DFT results

gaseous CuC3H5O2, the monomer of Cu4(C3H5O2)4 (C3H5O2 has SMILES CCC(=O)[O-]), from the crystal with space group P-1, 2 formula units per primitive cell, an ordered model of a disordered crystal by rev-vdW-DF2 (remark: the crystal's bond lengths may be wrong, to judge by measurements) => molecular dipole moment 1.25 D
gaseous IrH(C2H4)(SiH3)(acac), acac: acetylacetonate by ωB97X-D3(BJ) => molecular dipole moment 3.88 D
gaseous GaMe2(NEtMe) by PBE0-D3(BJ) => μ 0.09 D, HOMO level -5.98 eV, calculated energy difference between the LUMO and the HOMO 5.65 eV, zero-point energy (ZPE) 477.7 kJ mol⁻¹, standard molar entropy at 298 K 449 J/(mol K), harmonic frequency of the strongest IR band 2974 cm^-1
gaseous Zn(tmeda)(C3H9SSi)2 (C3H9SSi has SMILES C[Si](C)(C)[S-]), from the crystal with space group C2/c, 6 formula units per primitive cell, an ordered model of a disordered crystal by rev-vdW-DF2 => molecular dipole moment 6.02 D, ⟨Zn–S⟩ 2.245 Å, ⟨Zn–N⟩ 2.246 Å